compound & symmetry & case & functional & remark & result \\
\hline
an O vacancy in amorphous In-Zn oxide (In:Zn = 1:5) & - & mean over O sites bonded to 2 In + 2 Zn & DFT-r2SCAN & a learned potential made the glass; not checked against measurements & ΔE vs the average O site for the +2 charge state 0.06 eV \\
4H-SiC & No. 186 & In incorporated on the C sublattice (In_C), 4H polytype, hexagonal (h) C site, charge +1, 2 unpaired electrons, no free-carrier scattering, 1e20 defects/cm³, averaged over directions & r²SCAN + T-matrix and Boltzmann transport & this method missed its lab check on dopants that give free carriers; the defect's scattering is probably a little low; leaves out scattering by the defect's spin or reorientation & lattice thermal conductivity κL at 300 K for a boundary mean free path of 20 nm 22.0 W m⁻¹ K⁻¹; lattice thermal conductivity κL at 300 K for a boundary mean free path of 100 nm 41.6 W m⁻¹ K⁻¹; lattice thermal conductivity κL at 300 K for a boundary mean free path of 1000 nm 62.2 W m⁻¹ K⁻¹ \\
amorphous In-Ga-Zn oxide (In:Ga:Zn = 3:1:2) & - & O atom (neighbours Zn at 2.04 Å (which has 5 O), Zn at 2.05 Å (5 O), In at 2.12 Å (3 O), In at 2.20 Å (6 O); 2.85 Å from the defect) at an O vacancy holding one H (charge 0; as H on metal; the missing O was bonded to 3 In; nearest metals In at 2.0 Å, In at 2.2 Å, In at 2.4 Å, Zn at 3.4 Å and Zn at 3.5 Å) & HSE06 on r²SCAN geometries & a learned potential made the glass; it may ionize in a larger cell; this form is never the stable one in HSE06 & s-orbital spin population in the atom's PAW sphere 0.006 electrons; on-site p spin magnetisation within the PAW radius 0.044 electrons \\
amorphous SiO2 with 4.1 OH per nm² & - & dicarbonyl(methylcyclopentadienyl)(nitrosyl)molybdenum adsorbed, 1.45 nm² cell & transition-state theory on optB88-vdW//r²SCAN+rVV10 & not checked against measurements; one patch of a glass that a learned potential made; the slab has a lower form & Arrhenius activation energy of molecular desorption at 250 °C 1.30 eV; common logarithm of k_des in s⁻¹ for the molecularly adsorbed species leaving intact at 150 °C 3.7; common logarithm of k_des in s⁻¹ for the molecularly adsorbed species leaving intact at 250 °C 6.7; common logarithm of k_des in s⁻¹ for the molecularly adsorbed species leaving intact at 350 °C 8.7; common logarithm of k_des in s⁻¹ for the molecularly adsorbed species leaving intact at 450 °C 10.1 \\
the gas-phase dissociation CHBr2 → CHBr + Br & - & - & B2GP-PLYP-D3(BJ)//ωB97X-D3(BJ) & not checked against measurements; a ground state's spin is unsure & dissociation energy at 0 K 3.04 eV \\
an isolated pair of neutral Na and W atoms & - & lowest electronic state found & scalar-relativistic r²SCAN & - & highest occupied molecular orbital energy at a separation of 1.2 Å -2.87 eV; highest occupied molecular orbital energy at a separation of 1.3 Å -2.60 eV; highest occupied molecular orbital energy at a separation of 1.4 Å -2.52 eV; highest occupied molecular orbital energy at a separation of 1.5 Å -2.77 eV; highest occupied molecular orbital energy at a separation of 1.6 Å -3.15 eV; highest occupied molecular orbital energy at a separation of 1.8 Å -3.81 eV \\
gaseous HfCl(NMe2)2⁺ & - & singlet, cation of: chlorobis(dimethylamido)hafnium & ωB97X-D3(BJ) & - & Hf–Cl separation 2.315 Å; shortest central atom–ligand distance d(Hf–N) 1.950 Å; largest Hf–N separation between centre and ligand 1.964 Å; narrowest Cl–Hf–N angle 111 degrees; largest angle subtended at Hf by Cl and N 113 degrees; bond angle ∠(N–Hf–N) 111 degrees \\
gas-phase reaction SiH3(NEt2) → SiH(NEt2) + H2 & - & - & CCSD(T)//PBE0-D3(BJ) & the same calculation in ωB97M-V missed its lab check & one-step enthalpy of the transition state relative to the reactants at 298 K 252.6 kJ/mol \\
InGaZnO₄ quenched into the amorphous state at 3 K ps⁻¹ & - & Ga atom (neighbours O at 1.88, 1.91, 2.06 and 2.08 Å; H at 1.60 Å; nearest metal Ga at 3.05 Å; 1.58 Å from the defect) at an O vacancy holding two H (charge 0; as two H on metals; the missing O was bonded to 3 Ga; nearest metals Ga at 1.6 Å, Ga at 2.1 Å, Ga at 2.8 Å, Ga at 2.9 Å and Zn at 3.3 Å) & HSE06 on r²SCAN geometries & such values missed their lab check; a learned potential made the glass; includes a lasting rearrangement of the glass & ⁷¹Ga C_Q -25.9 MHz; quadrupolar asymmetry parameter ηQ 0.30 \\
atomic O adsorbed on Si-terminated Mo3Si(110) & - & - & RPBE//rev-vdW-DF2 & the same calculation in rev-vdW-DF2 missed its lab check & formation energy relative to H₂O(g) and H₂(g) -0.25 eV \\
cyclo[C(CH₂CH₃)(SiCl₂)CHCHCHCH]* decomposition to (EtCp)* and SiCl₂* over Ni-terminated δ-Ni₂Si(100) (indexed with b < a < c) & - & - & rev-vdW-DF2 & not checked against measurements & ΔE_rxn (species adsorbed separately) -0.12 eV \\
interstitial H2O (molecular or as 2 OH) in a-In-Ga-Zn-O with In:Ga:Zn = 1:1:4 & - & at a site beside a void where it rests at charge 0 as two hydroxyls, with O bonded to Zn at 2.11 Å, In at 2.26 Å, and O bonded to Zn at 1.97 Å, Zn at 2.08 Å, Zn at 2.18 Å, Fermi level at the conduction band minimum, against water vapour & DD-PBE0 & a learned potential made the glass; not checked against measurements, and a related check on crystals missed; without dispersion; one site in one model; includes a lasting rearrangement of the glass & E^f (q = 0) -0.93 eV \\
amorphous W2C & - & - & DFT-r2SCAN & not checked against measurements; a learned potential made the glass & density 16.52 g/cm³; rough bulk modulus 310 GPa \\
amorphous carbon-doped silicon oxide (SiCOH) with a methyl/Si molar ratio of unity (represented by Si₂₂C₂₂O₃₃H₆₆) & - & reaction Si-CH3 + H2 → Si-H + CH4 of one molecule with one Si-CH3 bond, at one 1.85 Å bond picked for a low transition state, with the attacked Si bonded to 2 O and 2 C, and the leaving C to 3 H and 1 Si at angles of 111°, 111° and 113° to the bond & r²SCAN+rVV10 & the glass is a bond-switching model & zero-point energy correction to the pre-reaction complex energy (relative to the free gas and the empty glass) 0.04 eV; zero-point contribution to the reaction energy (referenced to the isolated molecule and the empty glass, by-product in the gas phase) 0.19 eV \\
GaAl7N8 & Cm & Zn on Al's site, an ordered alloy, on the 2a site with 4 N neighbours at a mean 1.90 Å, in the growth that favours it most, with chemical potentials relative to the elements of 0 eV for Zn and -2.23 eV for Al & r²SCAN with HSE06 band edges + a polaron self-interaction correction & not checked against measurements & formation energy E_f of the defect with charge 0 for a Fermi level at the top of the valence band 2.53 eV \\
MoSi₂ & No. 139 & free-standing 0.59 nm thick (101) film, 6 atomic layers, both faces Si-terminated and cut 0.99 Å above the next Mo layer, with 7.4 F atoms/nm² adsorbed in an ordered layer on the top face, 300 K, current along [010] & PBEsol on rescaled r²SCAN geometries & not checked against measurements & ballistic conductance normalised to width 3.00 G₀/nm; area-normalized ballistic conductance 0.393 ×10¹⁵ S/m²; ratio of ballistic conductance per cross-sectional area to that of the bulk 3.34; relative conductivity σ/σ_bulk (constant-τ approximation, same τ for both) 2.33; ballistic conductance ratio G/G_clean (same crystallographic direction) 0.584 \\